{"formula": "orthorhombic KYLuF7", "sg": "Amm2", "xc": "r²SCAN", "remark": "doubtful: the cell and its end members may not have kept one structure", "mixing energy relative to KY2F7 and KLu2F7 in the Cmmm structure [meV per atom]": 1.089}